At the DFT (PBE) level, delafossite AgCrO2 (remark: not the ground state) shows an E_form of -1.33 eV atom⁻¹.
At the MACE-MPA-0 (machine-learned potential) level, hexagonal Cl1 Ga2 N1 (P-6m2) (remark: doubtful: it includes the strain energy of another functional's geometry) shows an E_form of -0.37 eV atom⁻¹.
According to DFT (PBEsol), rhombohedral Al1 O6 Sc1 Y2 (R3) has an E_form of -3.45 eV atom⁻¹.
At the DFT (PBE) level, cubic Au1 Cl6 Na2 Y1 (Fm-3m) shows an E_form of -1.50 eV atom⁻¹.
At the DFT-LDA level, vacancy-ordered double perovskite Rb2SnBr6 (Fm-3m) shows an E_form of -1.52 eV atom⁻¹.
At the DFT (PBE) level, cubic Ag2 Cu1 Sn1 (Fm-3m) (remark: doubtful: it includes the strain energy of another functional's geometry) shows an E_form of 0.12 eV atom⁻¹.
According to PET-OMat-S+D3(BJ) (machine-learned potential), rhombohedral Cd1 N2 Si1 (R3m) has an E_form of -0.24 eV atom⁻¹.
At the DFT (PBE) level, trigonal Mg6 S3 Se2 Te1 (P3m1) shows an E_form of -1.25 eV atom⁻¹.
According to PET-OMat-S (machine-learned potential), TlInPAs (Pmm2) has an E_form of -0.03 eV atom⁻¹.
According to DFT (PBE), K2ZrWO6 (P4/mmm) (remark: doubtful: it includes the strain energy of another functional's geometry) has an E_form of -2.43 eV atom⁻¹.
According to DFT (PBEsol), FeAlO3 (R32) has an E_form of -2.14 eV atom⁻¹.
According to MACE-MPA-0 (machine-learned potential), trigonal Ge1 Si1 (P3m1) has an E_form of 0.02 eV atom⁻¹.
At the DFT (PBEsol) level, trigonal Al2 Mo1 O6 (P-31m) shows an E_form of -2.59 eV atom⁻¹.
According to PBE+U, orthorhombic As1 In1 Mn2 O6 (Cmcm) has an E_form of -1.81 eV atom⁻¹.
At the DFT (PBEsol) level, TaWCN (Cm) shows an E_form of -0.71 eV atom⁻¹.
According to DFT (PBE), KScTi2O6 (Pmm2) has an E_form of -2.98 eV atom⁻¹.